Crystal & Symmetry & Case & Theory & Remark & Result \\
\hline
B7Hf2HgMg2 & P-3m1 & - & r2SCAN meta-GGA & - & average surface energy of the equilibrium crystal shape 1.17 J/m2; Wulff area fraction of the main facet family 66 %; flatness of the crystal's equilibrium form 4.17; elongation of the crystal's equilibrium form 1; 5 nm particle formation energy -0.461 eV/atom \\
In3O2Y6 & I4/mmm & - & r2SCAN meta-GGA & - & bulk modulus B0 70 GPa \\
InGa3Te4 & Pm & - & HSE06 hybrid DFT & - & calculated band-gap energy 1.6 eV \\
Ce2AsO2 & P63/mmc & - & r2SCAN meta-GGA & the magnetic order is undecided & net spin moment 0.0 μ_B/atom \\
hexagonal H3NdO3 & - & - & r²SCAN+rVV10 & - & volume per atom 9 Å^3/atom \\
Ga23IrO48Sn6 & P1 & - & r²SCANh & - & heat of formation -2.0 eV/atom \\
As2KMnNaO6 & P21 & - & r²SCAN+U & - & net spin moment 0.0 μ_B/atom \\
Cu2GeTeSe2 & Cc & (11-1) surface & r²SCAN+rVV10 & - & E_surf 0.5 J/m2 \\